Compound & Space group & Theory & Bulk modulus [GPa] \\
\hline
Ir3RhAl12 & Imm2 & PET-MAD-S 1.6 (machine-learned potential) & 137 \\
AgZnGaSe3 & P1 & PBEsol & 61 \\
Cs2PbSn2Te4 & C2/m & SevenNet-l3i5 (machine-learned potential) & 16 \\
OsRuFe₂P₄ (osmium ruthenium iron phosphide) & Pm, No. 6 & r2SCAN & 220 \\
KNaCu2Te2 & P-3m1 & MACE-MPA-0 (machine-learned potential) & 29 \\
In₂SbTe & P4/mmm, No. 123 & PBEsol & 53 \\
Ti3TaMn2 & P4/mmm & MACE-MPA-0 (machine-learned potential) & 165 \\
Cs₂NaLiSe₂ (cesium sodium lithium selenide) & P-4m2, No. 115 & PET-OMat-S+D3(BJ) (machine-learned potential) & 21 \\
Mn4Co3Ni & I4/mmm & PET-OMat-S (machine-learned potential) & 168 \\
Hf₂PdSi₂ (hafnium palladium silicide) & Immm, No. 71 & SevenNet-l3i5 (machine-learned potential) & 165 \\
CdZn₄SeTe₄ & Imm2, No. 44 & PBEsol & 51 \\
Ca2MgS3 & P-3m1 & PBEsol & 66 \\
Ti₈HfVGe₆ (titanium hafnium vanadium germanide) & I-42m, No. 121 & PET-OMat-S (machine-learned potential) & 129 \\
NiCu₄Al₂ intermetallic & Cm, No. 8 & EAM (force field) & 80 \\
InGaAl₁₀Sb₂As₁₀ & Fmm2, No. 42 & MACE-MPA-0 (machine-learned potential) & 71 \\
VCoSi (vanadium cobalt silicide) & R-3m, No. 166 & SevenNet-0 (machine-learned potential) & 195 \\